DFT results

According to DFT-r2SCAN, Gd3Mg3TlIn2 intermetallic (P-62m, hexagonal) has a per-atom electron population of the occupied Gd(5d) states of 2.2, a centre of gravity of the occupied Gd 5d states with respect to the Fermi energy of -1.79 eV, a per-atom electron population of the occupied Gd(4f) states of 7.0, a centre of gravity of the occupied Gd 4f states with respect to the Fermi energy of -5.91 eV, a per-atom electron population of the occupied Tl(6s) states of 1.5 and a centre of gravity of the occupied Tl 6s states with respect to the Fermi energy of -7.45 eV.
According to DFT-r2SCAN, titanium aluminum antimonide (Ti6AlSb) (Amm2, orthorhombic) has a per-atom electron population of the occupied Ti(3d) states of 3.0, a centre of gravity of the occupied Ti 3d states with respect to the Fermi energy of -1.29 eV, a per-atom electron population of the occupied Al(3p) states of 2.7, a centre of gravity of the occupied Al 3p states with respect to the Fermi energy of -2.29 eV, a per-atom electron population of the occupied Sb(5s) states of 1.5 and a centre of gravity of the occupied Sb 5s states with respect to the Fermi energy of -10.81 eV.